## amorphous form of ZrF4, reaction Zr* + 4 F* + 4 Ga(NMe2)3(g) → Zr vacancy + Zr(NMe2)4(g) + 4 GaF(NMe2)2(g) at a top Zr atom (originally bonded to 6 F), 1.39 nm² supercell
RPBE//r²SCAN+rVV10 results
remark: r2SCAN+rVV10 missed its lab check on which materials etch; one site of one small amorphous model
ΔE_rxn per atom removed (overall reaction): 3.03 eV

## SnF4 in its bulk form (I4/mmm), etch reaction SnF4(s) + 4 C2H6(g) → Sn(C2H5)4(g) + 4 HF(g)
ωB97M-V//r²SCAN+rVV10 results
remark: only r2SCAN+rVV10 has a lab check's verdict
ΔE_rxn per atom removed (overall reaction): 5.06 eV